## AlSc2N3 (001) (Immm), 13.9 Å film
LDA results
electron affinity χ: 3.12 eV

## ordered SnS0.5Se0.5 (11-20) (R-3m), 8.3 Å film
HSE06@PBE results
calculated smallest direct gap: 1.299 eV

## Zn4CdSSe4 (100) (Imm2), 4.0 Å film
RPBE results
remark: doubtful: it includes the strain energy of another functional's geometry
surface energy σ: 0.21 J m-2

## LaRu3GeSi (P-6c2), As substituting for Ge, 25% As
r²SCAN results
remark: doubtful: the cell's symmetry or starting geometry may have kept it from a lower structure
average DOS within approximately ±0.4 eV of the Fermi level: 0.769 states/eV per atom

## Al2RuNb (I-4m2)
PBEsol results
average DOS within approximately ±0.2 eV of the Fermi level: 0.537 states/eV per atom
mean magnitude of the group velocity on the Fermi surface: 3.701 10⁵ m/s
G_H: 56.00 GPa
Young's modulus E in the Hill approximation: 152.3 GPa
single-crystal elastic constant C11: 235.1 GPa
single-crystal elastic constant C12: 154.4 GPa

## Si (001), 17.8 Å film, hydrogen-capped
optB88-vdW results
electron affinity χ: 3.90 eV

## SnTiHf2O8 (Immm)
PBE results
remark: doubtful: it includes the strain energy of another functional's geometry
formation energy referenced to the Cmmm phases of HfTiO4 and HfSnO4: 17.12 meV atom⁻¹

## wurtzite CdSe (11-20), 8.6 Å film
MACE-MPA-0 (machine-learned potential) results
surface energy σ: 0.24 J m-2

## Mg2SiO4 (Pbam)
PBEsol results
a-axis lattice constant: 5.005 Å
lattice parameter b: 8.781 Å
cell parameter along the c axis: 2.815 Å

## 1T''-NbTe2 (010), 5.5 Å film
r²SCAN results
vacuum work function: 5.26 eV

## ordered WS0.5Se1.5 (C2/m), two-dimensional (2D) nanosheet, 2 layers
GLLB-SC results
calculated smallest direct gap: 1.965 eV

## Ba2Si (111) (Fm-3m), 4.6 Å film
HSE06 results
IP: 2.25 eV

## Zr2CN (P-3m1), neutral V_Zr (next to 6 C), 36-atom cell, from the pure elements
MACE-MPA-0 (machine-learned potential) results
defect formation energy: 7.45 eV

## MoHf (Cmmm)
SevenNet-l3i5 (machine-learned potential) results
atomic volume: 18.5 Å³ per atom

## InAl3PAs2Sb (Amm2)
r²SCAN results
atomic volume: 20.1 Å³ per atom

## V2Ta2TeSe7, two-dimensional (2D) nanosheet
PBEsol results
average DOS within approximately ±0.4 eV of the Fermi level: 0.531 states/eV per atom
spin polarisation of the electronic states near the Fermi level: 18.21 %
largest atomic spin magnetic moment: 1.203 μB